First-principles data

Formula, Space group, System, Functional, Remark, Result
"one Mn adatom at the A step of Hf(0001), the step with a square microfacet", -, -, RPBE, functionals disagree on its spin; the slab's magnetism may be an artefact, E(step foot) − E(terrace) -0.552 eV
α-aluminium oxide, "R-3c, no. 167", "complex of gallium at the aluminum position and carbon at the aluminum position, charge +2, spin 1/2, about C1 symmetry, nucleus: Al with 6 O at 1.86 to 2.02 Å, 2.02 Å from the atom with the most spin", r²SCAN on HSE06 geometries, the isotropic part lacks core polarization, isotropic ²⁷Al HFCC -10.4 MHz; ²⁷Al anisotropic hyperfine constant b (A∥ = a + 2b) 0.69 MHz
amorphous phase of In-Ga-Zn-O with 2:1:3 cation stoichiometry, -, "O atom (bonded to 1 In and 2 Zn; 2.74 Å from the defect) at interstitial H (charge +1; as a hydroxyl; nearest metals Zn at 2.4 Å, Zn at 2.5 Å, Zn at 2.6 Å, Ga at 2.9 Å and Zn at 3.2 Å)", HSE06 on r²SCAN geometries, such values missed their lab check; a learned potential made the glass; includes a lasting rearrangement of the glass, oxygen-17 quadrupolar coupling C_Q 3.69 MHz
amorphous SiO2 with one OH group to six Si (modelled as Si36O75H6), -, "reaction Si-OH + CH3OH → Si-OCH3 + H2O of one molecule with one Si-OH bond, at one 1.61 Å bond picked for a low transition state, with the attacked Si bonded to 4 O, and the leaving O to 1 H and 1 Si at an angle of 121° to the bond", r²SCAN on r²SCAN+rVV10 geometries, not checked against measurements; the glass is a bond-switching model; includes a lasting rearrangement of the glass, initial-state energy (molecule next to the bond) referenced to the free gas and the bare glass -0.22 eV
a-InZnO (In:Zn = 1:2), -, "Zn atom (bonded to 4 O; 2.41 Å from the defect) at interstitial H (charge -1; as a hydroxyl; nearest metals Zn at 2.4 Å, Zn at 2.5 Å, Zn at 2.5 Å, Zn at 2.5 Å and In at 3.1 Å)", DFT (r2SCAN), "such values missed their lab check; a learned potential made the glass; it may ionize in a larger cell; metals trap two of the electrons, and in HSE06 such forms are almost never as stable as charge +1; includes a lasting rearrangement of the glass", nuclear quadrupole coupling constant C_Q of ⁶⁷Zn -19.0 MHz; η (EFG) 0.78
BH3* dissociation to BH2* + H* on O/Ru(0001) with 11.8 O atoms/nm², -, 1.02 nm² cell, RPBE//rev-vdW-DF2, not checked against measurements, energy of reaction with all species adsorbed separately -0.01 eV
SiO2/GaN (polar faces), -, "O atom (bonded to 1 H at 0.97 Å, 1 Si at 1.70 Å and 1 Ga at 1.94 Å; bonded to the added H; 1.1 Å into the amorphous SiO2 from the interface at the Ga face (0001) of GaN) at an O vacancy with added H (charge +3; 1.6 Å into the amorphous SiO2 from the interface at the Ga face (0001) of GaN) in a stack", hybrid DFT (HSE06), one small model of the interface; atoms move off their sites; the passivant doesn't stay bonded at the defect, ground-state O partial charge from intrinsic atomic orbitals -0.73 e
W(110) with no preadsorbed species, -, "gain peak (mostly the bend of NH bonded to C and two W; the higher in wavenumber of 2 such) in the infrared difference spectrum (after less before, reacting groups only, field normal to the surface, 20 cm-1 line width) of the step aniline → NHPh* + H* (aniline dissociates at a bond to H), 1.1 nm² cell", r²SCAN+rVV10, not checked against measurements; the product may have lower forms, "gain in integrated IR intensity per cell, taken as that of one line of matching height 1.5 km/mol"